With AM05, we obtain for ZnLa2C2 (space group I4/mmm) a density of states within about 0.2 eV of the Fermi energy of 0.307 states/eV per atom. With PBEsol+SOC, we obtain for Ni2Co2GeSi (space group P4mm, #99) a density of states within about 0.2 eV of the Fermi energy of 1.173 states/eV per atom, a largest atomic spin magnetic moment of 0.358 μ_B and a largest absolute orbital contribution to an atom's magnetic moment of 0.043 μ_B. With LDA+SOC, we obtain for FeTe (space group P6_3/mmc, #194) a density of states within about 0.2 eV of the Fermi energy of 1.192 states/eV per atom, a largest atomic spin magnetic moment of 2.076 μ_B and a largest absolute orbital contribution to an atom's magnetic moment of 0.090 μ_B. In the lab, FeTe (P4/nmm) shows an ordered moment of 2 μB (for Fe, approximate, slightly off-stoichiometric). With AM05, we obtain for BiPbAu6 (space group Pmm2, #25) (on the lattice of Au6GaBi) a density of states within about 0.2 eV of the Fermi energy of 0.294 states/eV per atom. With BEEF-vdW, we obtain for In2AlAsSb2 (space group F222) (+3% uniaxial strain along [001]) a density of states within about 0.2 eV of the Fermi energy of 0.417 states/eV per atom. Calculations on Pt7V (space group Fm-3m, #225) (at 2 GPa) with optPBE-vdW yield a density of states within about 0.2 eV of the Fermi energy of 1.502 states/eV per atom, a near-E_F spin polarization of 28.19 % and a largest atomic spin magnetic moment of 1.525 μ_B. Calculations on SnGaFe6 (space group P-6m2, #187) with revTPSS yield a density of states within about 0.2 eV of the Fermi energy of 0.640 states/eV per atom, a near-E_F spin polarization of -21.13 % and a largest atomic spin magnetic moment of 2.330 μ_B. With vdW-DF-cx, we obtain for KCd2Ge2As3 (space group R-3m) a density of states within about 0.2 eV of the Fermi energy of 0.271 states/eV per atom. Calculations on Sn4Ag2Co (space group C2/m, #12) (on the lattice of PdAg2Sn4) with DFT-r2SCAN yield a density of states within about 0.2 eV of the Fermi energy of 0.340 states/eV per atom, a shear modulus (VRH average) of 31.71 GPa, a modulus of elasticity (Hill average) of 78.22 GPa, a Poisson's ratio (Voigt–Reuss–Hill average) of 0.233, a longitudinal sound velocity v_l (polycrystalline) of 3.392 km/s and a transverse sound velocity v_t of the polycrystalline aggregate of 2.001 km/s. With DFT-HSE06, we obtain for ZnCoTi2 (space group P4/mmm, #123) a density of states within about 0.2 eV of the Fermi energy of 0.638 states/eV per atom and an average Fermi velocity of 3.340 10⁵ m/s. Calculations on rutile NbO2 (space group P4_2/mnm, #136) with DFT-PBEsol yield a density of states within about 0.2 eV of the Fermi energy of 0.499 states/eV per atom and a ΔE relative to I41/a of 30.79 meV atom⁻¹. Calculations on Ni3Pt2Fe2 (space group Cmmm, #65) (+1% uniaxial strain along [100], other dimensions held) with BEEF-vdW yield a density of states within about 0.2 eV of the Fermi energy of 1.082 states/eV per atom, a near-E_F spin polarization of -59.93 % and a largest atomic spin magnetic moment of 2.676 μ_B.